Computed values

formula, space group, system, functional, remark, mean density of states in a window of roughly ±0.2 eV centred on E_F [states/eV per atom]
NiAgCu₂In₂, P3m1, "(112̄0) facet, 4.4 Å film", HSE06, doubtful, 0.288